Computed values

| compound | method | remark | result |
|---|---|---|---|
| a single Cu adatom on Cu(110) under 1.5% of biaxial tension | r²SCAN+rVV10 | not checked against measurements | activation energy for adatom hopping along the easiest direction 0.294 eV; hopping diffusion barrier E_hop along the next-easiest direction after the easiest 1.327 eV; surface exchange barrier 0.400 eV |
| single cobalt adatom on Ru(0001) whose surface layer is a quarter Si | DFT-PBEsol | not checked against measurements; the added element's arrangement is assumed | activation energy for adatom hopping along the easiest direction 0.552 eV; surface exchange barrier 0.605 eV |